## V2Ir3Al (#123), In incorporated on the Al sublattice, 1/4 substitution
DFT-HSE06 results
substitution energy: 2.67 eV

## hexagonal perovskite Ba5Ta4O15, In incorporated on the Ta sublattice (3-fold site), 1/4 substitution
MACE-MPA-0+D3(BJ) (machine-learned potential) results
substitution energy: 8.25 eV

## Ca2Au3Ga4Al (#115), neutral interstitial O atom, cell size N_atoms = 30
DFT-r2SCAN results
density of states within about 0.4 eV of the Fermi level: 0.378 states/eV per atom

## InBiS2, (100)-oriented slab, slab thickness of about 12 Å, surface indexed in the ordered cell
DFT-HSE06 results
density of states within about 0.2 eV of the Fermi level: 0.082 states/eV per atom

## Ba3SnO (Imma), neutral Ba vacancy (13-fold site), 30-atom cell, from the pure elements
MS-B86bl results
remark: doubtful: it includes the strain energy of another functional's geometry
formation energy: 1.56 eV

## Ag3Cu, (0001)-oriented slab, ca. 9 Å thick, outermost silver exchanged for zinc
DFT-HSE06 results
remark: doubtful
work function: 4.38 eV

## HfZrSbAs (P-3m1), (11-20) surface, 9.7 Å film
DFT-PBEsol results
work function: 4.02 eV

## Po (Pm-3m), (001) surface, 9.9 Å film
HSE12s results
work function: 4.38 eV

## BaGa2Ge2 (#164), Cu incorporated on the Ge sublattice, 25% Cu substitution
r2SCAN+D3(BJ) results
density of states within about 0.4 eV of the Fermi level: 0.369 states/eV per atom

## Co6Al3Ga5 (#6)
r2SCAN+rVV10 results
calculated band gap: 0.00 eV

## SnGe3Se3Te (#160), Sb incorporated on the Sn sublattice, 1/4 substitution
DFT-HSE06 results
remark: doubtful: it includes the strain energy of another functional's geometry
substitution energy: 1.34 eV

## In3P2Sb (#8), Ga incorporated on the In sublattice (site 1 of 6), 1/18 substitution
r2SCAN+SOC results
remark: doubtful: it includes the strain energy of another functional's geometry
substitution energy: 0.15 eV